Calculated properties

the reaction HCOOH* → COOH* + H* on Mo(321) precovered with 7.2 Cl per nm², 1.11 nm² cell by rev-vdW-DF2 (remark: this method missed its lab check on clean surfaces' barriers; the barrier may be too high, as the path starts above the reactants' lowest state) -> Ea,rev (from separately adsorbed products) 1.13 eV, ΔΔE_TS (covered − clean, each vs. gas phase) 0.98 eV
reaction C6H6* → cyclo[CCHCHCHCHCH]* + H* on Ru/Si-terminated CsCl-type RuSi(110) precovered with 14.4 Si per nm², 0.97 nm² surface supercell by optB88-vdW//rev-vdW-DF2 (remark: the same calculation in rev-vdW-DF2 missed its lab check on clean surfaces' barriers; the surface itself rearranges) -> Ea,rev (from separately adsorbed products) 1.55 eV
reaction HI* → H* + I* on Ru(0001) precovered with 1.9 chd per nm², 1.59 nm² cell, chd: 1,3-cyclohexadiene by RPBE//rev-vdW-DF2 (remark: the saddle is mainly another motion than the bond's breaking) -> Ea,rev (from separately adsorbed products) 2.33 eV
H2O2* dissociation to OOH* and H* on Rh(111) with 1.9 preadsorbed methylcyclopentadienyl groups per nm², 1.57 nm² surface supercell by r²SCAN+rVV10//rev-vdW-DF2 (remark: the same calculation in rev-vdW-DF2 missed its lab check on clean surfaces' barriers; an adsorbed state may be short-lived; the slab's lower magnetic state isn't used) -> Ea,rev (from separately adsorbed products) 0.95 eV
the reaction CO2* → CO* + O* on Ir(211) precovered with 5.5 O per nm², 1.09 nm² cell by RPBE//rev-vdW-DF2 -> Ea,rev (from separately adsorbed products) 1.39 eV, transition-state energy relative to the gas-phase reactant 1.51 eV